DFT results

gamma-Ge3N4 (space group Fd-3m) was studied in LC-ωPBE, where its theoretical widest gap near the Fermi level equals 8.531 eV and its theoretical gap between filled and empty levels equals 8.531 eV. A two-dimensional structure of Ta2PtSe6 (space group C2/m, No. 12) (1-layer-thick film) was studied in rVV10, where its cleavage energy equals 0.44 J/m2. A cadmium substitutional on silver (Cd_Ag) in AgAuZr2 (space group I4/mmm, No. 139) (on 1 of 8 sublattice sites) was studied in r²SCAN, where its lattice constant a equals 4.282 Å, its lattice constant c equals 8.524 Å, its mean distance from the doped site to its 12 nearest neighbours equals 3.046 Å and its change in volume per atom equals 0.451 %. Ta2Te8ICl (space group P1, No. 1) was studied in HSE06+D3(BJ), where its theoretical band gap equals 0.69 eV.